Calculations on Al3P2As (C2/m, no. 12) with PET-OMAD-S (machine-learned potential) yield a modulus of rigidity (Hill average) of 35.04 GPa, a VRH Young's modulus of 90.01 GPa, a ν_H of 0.284, an empirically predicted hardness H_V of 5.292 GPa, a longitudinal sound speed in the polycrystalline material of 6.497 km/s and a v_t (polycrystal) of 3.567 km/s.

Calculations on Ca2SiGeO6 (Fm-3m, no. 225) with MACE-MPA-0 (machine-learned potential) yield a modulus of rigidity (Hill average) of 137.9 GPa, a VRH Young's modulus of 329.0 GPa, a highest phonon frequency at q = 0 for the cell used in the calculation of 861.7 cm^-1, a ν_H of 0.193, a longitudinal sound speed in the polycrystalline material of 8.901 km/s and a v_t (polycrystal) of 5.489 km/s.

Calculations on AuSn2Sb (R3m, no. 160) with PET-OMAD-S (machine-learned potential) yield a modulus of rigidity (Hill average) of 14.47 GPa, a VRH Young's modulus of 40.23 GPa, a C11 of 74.01 GPa, a C12 of 47.28 GPa, a C13 of 57.24 GPa and a C33 of 85.16 GPa.

With PET-OMAD-S (machine-learned potential), we obtain for TlPbTeCl (R3m, no. 160) a modulus of rigidity (Hill average) of 9.39 GPa, a VRH Young's modulus of 25.31 GPa, a C11 of 39.77 GPa, a C12 of 22.34 GPa, a C13 of 21.65 GPa and a C33 of 39.10 GPa.

With PET-OMat-S (machine-learned potential), we obtain for LiMgHgAs (F-43m) a modulus of rigidity (Hill average) of 12.14 GPa, a VRH Young's modulus of 33.59 GPa, a C11 of 91.67 GPa, a C12 of 26.20 GPa, a C44 of 5.31 GPa and a ν_H of 0.383.

With DFT-PBEsol, we obtain for Sr2Mn2OTe2F2 (I4/mmm, no. 139) a modulus of rigidity (Hill average) of 32.80 GPa, a VRH Young's modulus of 83.00 GPa, a largest on-site spin moment of 3.778 μB, a ν_H of 0.265, a longitudinal sound speed in the polycrystalline material of 4.242 km/s and a v_t (polycrystal) of 2.398 km/s.

Calculations on BeZn4Se5 (R3m, no. 160) with PET-OMAD-S (machine-learned potential) yield a modulus of rigidity (Hill average) of 29.92 GPa, a VRH Young's modulus of 77.68 GPa, a C11 of 108.7 GPa, a C12 of 43.32 GPa, a C13 of 37.48 GPa and a C33 of 123.8 GPa.

With DFT-PBEsol, we obtain for alpha-AgAlO2 a modulus of rigidity (Hill average) of 64.44 GPa, a VRH Young's modulus of 171.8 GPa, a C11 of 303.7 GPa, a C12 of 86.19 GPa, a C13 of 73.48 GPa and a C33 of 499.0 GPa.

Calculations on ZrAuAl (F-43m, no. 216) with DFT-PBEsol yield a modulus of rigidity (Hill average) of 57.66 GPa, a VRH Young's modulus of 150.5 GPa, a C11 of 191.4 GPa, a C12 of 97.01 GPa and a C44 of 65.92 GPa.

Calculations on TiP2O6F2 (P-3, no. 147) with SevenNet-l3i5+D3(BJ) (machine-learned potential) yield a modulus of rigidity (Hill average) of 21.57 GPa, a VRH Young's modulus of 49.31 GPa, a C11 of 91.63 GPa, a C12 of -15.63 GPa, a C13 of 18.82 GPa and a C33 of 18.70 GPa.

With PET-OMAD-S (machine-learned potential), we obtain for CuAu-type CuInS2 a modulus of rigidity (Hill average) of 23.48 GPa, a VRH Young's modulus of 63.62 GPa, a C11 of 118.3 GPa, a C12 of 39.96 GPa, a C13 of 62.59 GPa and a C33 of 89.72 GPa.

With PET-MAD-S 1.6 (machine-learned potential), we obtain for BaZnOPo (P63mc, no. 186) a modulus of rigidity (Hill average) of 24.48 GPa, a VRH Young's modulus of 62.63 GPa, a C11 of 89.55 GPa, a C12 of 40.88 GPa, a C13 of 25.18 GPa and a C33 of 71.16 GPa.

Calculations on YAlF6 (Fm-3m, no. 225) with DFT-PBEsol yield a modulus of rigidity (Hill average) of 42.85 GPa, a VRH Young's modulus of 112.1 GPa, a C11 of 247.6 GPa, a C12 of 22.42 GPa and a C44 of 19.41 GPa.

Calculations on VCr3 (Immm) with MACE-MPA-0 (machine-learned potential) yield a modulus of rigidity (Hill average) of 101.6 GPa, a VRH Young's modulus of 266.2 GPa, a ν_H of 0.310, a longitudinal sound speed in the polycrystalline material of 7.223 km/s, a v_t (polycrystal) of 3.792 km/s and a Debye temperature from elastic constants of 549.1 K.

Calculations on galena (PbS) with DFT (r2SCAN) yield a modulus of rigidity (Hill average) of 32.29 GPa, a VRH Young's modulus of 81.75 GPa, a C11 of 138.9 GPa, a C12 of 17.75 GPa, a C44 of 20.60 GPa and a ν_H of 0.266. Experimentally, PbS (Fm-3m) has a shear modulus of 33 GPa (cubic, polycrystal, 293 K), a Young's modulus of 84 GPa (cubic, 293 K, polycrystal average from single-crystal data), a C11 of 127 GPa (rock salt, 300 K), a C12 of 29.8 GPa (cubic), a C44 of 25 GPa (galena, single crystal, 298 K) and a Poisson's ratio of 0.27 (cubic, polycrystal, 293 K).

With PET-OMat-S (machine-learned potential), we obtain for SrPbFeNbO6 (F-43m) (remark: not the ground state) a modulus of rigidity (Hill average) of 78.45 GPa, a VRH Young's modulus of 207.4 GPa, a highest phonon frequency at q = 0 for the cell used in the calculation of 871.6 cm^-1, a ν_H of 0.322, a longitudinal sound speed in the polycrystalline material of 6.492 km/s and a v_t (polycrystal) of 3.329 km/s.

Calculations on Ta2Pt (I4/mcm, no. 140) with EAM (force field) yield a modulus of rigidity (Hill average) of 59.57 GPa, a VRH Young's modulus of 162.2 GPa, a C11 of 270.6 GPa, a C12 of 195.5 GPa, a C13 of 146.7 GPa and a C33 of 248.3 GPa.

With PET-OMat-S (machine-learned potential), we obtain for Ta4Pt (R-3m, no. 166) a modulus of rigidity (Hill average) of 58.09 GPa, a VRH Young's modulus of 159.5 GPa, a C11 of 286.4 GPa, a C12 of 183.4 GPa, a C13 of 156.3 GPa and a C33 of 324.8 GPa.

With rVV10, we obtain for Zr2SnS2Se4 (P3m1, no. 156) a modulus of rigidity (Hill average) of 20.92 GPa, a VRH Young's modulus of 52.60 GPa, a C11 of 108.8 GPa, a C12 of 27.23 GPa and a C13 of 13.51 GPa.

Calculations on Sn6S5Se (C2/m, no. 12) with DFT-PBEsol yield a modulus of rigidity (Hill average) of 31.35 GPa, a VRH Young's modulus of 80.04 GPa, a ν_H of 0.277, a longitudinal sound speed in the polycrystalline material of 4.312 km/s, a v_t (polycrystal) of 2.396 km/s and a Debye temperature from elastic constants of 275.0 K.

With PET-OMat-S+D3(BJ) (machine-learned potential), we obtain for SrAlSnH (P3m1) a modulus of rigidity (Hill average) of 32.74 GPa, a VRH Young's modulus of 78.65 GPa, a C11 of 113.0 GPa, a C12 of 29.45 GPa, a C13 of 23.62 GPa and a C33 of 48.95 GPa.

With PET-OMat-S (machine-learned potential), we obtain for CdGaSbSe (R3m) a modulus of rigidity (Hill average) of 20.15 GPa, a VRH Young's modulus of 52.17 GPa, a C11 of 72.14 GPa, a C12 of 28.35 GPa, a C13 of 24.33 GPa and a C33 of 83.20 GPa.

With PET-OMAD-S (machine-learned potential), we obtain for In2SnTe2S3 (P1, no. 1) a modulus of rigidity (Hill average) of 6.58 GPa, a VRH Young's modulus of 16.87 GPa, a highest phonon frequency at q = 0 for the cell used in the calculation of 355.2 cm^-1, a ν_H of 0.282, a longitudinal sound speed in the polycrystalline material of 2.251 km/s and a v_t (polycrystal) of 1.241 km/s.

With vdW-DF2, we obtain for Pb2AlTaO6 (Fm-3m, no. 225) a modulus of rigidity (Hill average) of 81.23 GPa, a VRH Young's modulus of 208.4 GPa, a C11 of 232.5 GPa, a C12 of 123.8 GPa, a C44 of 106.3 GPa and a highest phonon frequency at q = 0 for the cell used in the calculation of 761.5 cm^-1.